Calculations on Ni2ZrGe2 [P4/nmm] with PBEsol (remark: without LO-TO splitting) yield a maximum zone-center phonon frequency (no LO-TO splitting) of 330 cm^-1.